Computed values

crystal, symmetry, system, theory, remark, result
hfac (hexafluoroacetylacetonate) H-loss step Ir(hfac)(CO)2* → Ir(CF3C(O)CC(CF3)O)(CO)2* + H* on Ir(111) precovered with 11.2 Al per nm², -, "1.61 nm² cell, hfac: hexafluoroacetylacetonate", harmonic transition-state theory on optB88-vdW//rev-vdW-DF2, "the same calculation in rev-vdW-DF2 missed its lab check on clean surfaces' barriers; the surface itself rearranges; the layer rearranges into a higher form than its reference, and a lower one may exist; the search may have missed a lower arrangement of the layer; only an estimate, as no saddle converged; may be too fast, as any rise to the separated fragments isn't counted; further bonds break past the saddle", "log10 γ at 300 °C, γ = reaction probability per gas-surface collision 0.0"
TaN, "P-62m, no. 189", "silicon diffusion by exchange with a vacancy, on Ta's site, paired with a vacancy of Ta", RPBE on r²SCAN geometries, not checked against measurements; may not be converged with the cell's size, "vacancy–solute binding energy, positive for attraction -0.04 eV"
the reaction CH3O* → CH3* + O* on Al-terminated NiAl(100), -, -, RPBE//rev-vdW-DF2, -, "intrinsic activation energy of the surface step, from the adsorbed reactant 1.51 eV"
clean Ta(110), -, "ordered monolayer of the carboxylic acid C13H10O2 (R-COOH → RCOO* + ½ H2, R = biphenyl-4-yl), 4.35 molecules per nm², 2 per cell", optB88-vdW on rev-vdW-DF2 geometries, "this kind of calculation missed its lab check; such changes were mostly too negative; noisy by about 0.05 eV; a carboxylate has bent over, and binds through its carbon too", work function change upon coating -1.15 eV
SiO2/Si3N4, -, Si atom (bonded to 3 N at 1.72 to 1.75 Å and 1 Se at 2.29 Å; bonded to the added Se; 6.0 Å into the amorphous Si3N4 from the other interface) at an N dangling bond (backed by two Si) with Se in place of the N (charge +1; spin moment 1 μB; 5.5 Å into the amorphous Si3N4 from the interface) in a stack, r²SCAN ΔSCF on HSE06 geometries, atoms' shifts narrowly missed their lab check; one small model of the interface; the mean of any spin-split line; the frozen core made Si's shifts 12% too large in test molecules, Si 2p CLS vs. mean BE inside defect-free a-Si3N4 0.86 eV
monoclinic HfO2, -, "defect pair of niobium replacing hafnium and yttrium replacing hafnium, charge +1, spin 1/2, about C1 symmetry, nucleus: Hf with 7 O at 2.06 to 2.18 Å, 2.16 Å from the atom with the most spin", HSE06 hybrid DFT, the isotropic part lacks core polarization, isotropic component of the ¹⁷⁷Hf hyperfine tensor -17.3 MHz; ¹⁷⁷Hf anisotropic hyperfine parameter b (A∥ = a + 2b) -0.70 MHz
Zr(MeCp)(CH3) adsorbed on Si-terminated ZrSi2(021) (axes c < a < b), -, -, optB88-vdW//rev-vdW-DF2, the same calculation in rev-vdW-DF2 missed its lab check, "energy of formation from Zr(s), CH4(g) and H2(g) 3.88 eV"
rutile SnO2, -, "chromium replacing tin, charge +1, spin 1/2, about D2h symmetry, nucleus: Cr with 6 O at 1.89 to 1.90 Å, part of the defect and with the most spin", PBEsol on HSE06 geometries, the ground state is unsure, local spin population from Voronoi analysis 1.111 electrons
HfZrO4, Pc, "C on O's site, on the O site with 2 Hf + 2 Zr neighbours at a mean 2.19 Å, and after taking an electron on the O site with 2 Hf + 2 Zr neighbours at a mean 2.19 Å, net spin 0 μB at charge +4 and 1 μB at charge +3, in a metastable form at charge +3", HSE06 hybrid DFT, it has rearranged away from the named sites; the host also self-traps holes; such values missed their lab check, free-to-bound emission linewidth at 0 K (hole capture in charge state +3) 0.48 eV
amorphous 1:4:1 indium-gallium-zinc oxide, -, "H atom (neighbours Zn at 1.71 Å (which has 3 O), Zn at 1.79 Å (4 O), In at 2.32 Å (5 O); nearest O at 2.61 and 2.64 Å) at an O vacancy holding one H (charge +1; as H on metal; the missing O was bonded to 1 In, 1 Ga and 2 Zn; nearest metals Zn at 1.9 Å, Zn at 1.9 Å, In at 2.2 Å, Ga at 2.5 Å and Ga at 3.6 Å)", LAK on r²SCAN geometries, "such values missed their lab check, which had only other elements; a learned potential made the glass", ²H C_Q -0.039 MHz; quadrupolar asymmetry parameter η_Q 0.39
AlN, -, "defect pair of oxygen replacing nitrogen and zinc replacing aluminum, charge +1, spin 1/2, about Cs symmetry, nucleus: Al with 4 N at 1.87 to 1.91 Å, 1.91 Å from the atom with the most spin", HSE06 hybrid DFT, -, ²⁷Al quadrupolar coupling constant 4.37 MHz; electric field gradient asymmetry parameter 0.01; local spin population from Voronoi analysis 0.001 electrons; local s-channel spin population (PAW-sphere projection) -0.002 electrons; spin-up minus spin-down p occupation in the atom's PAW sphere -0.002 electrons; N_d↑ − N_d↓ in the atom's PAW sphere 0.004 electrons
TaB2, P6/mmm, interstitial Ti, RPBE on r²SCAN geometries, not checked against measurements; it pushes an atom of B off its site, E_sol(Ti) vs. bulk Ti 8.84 eV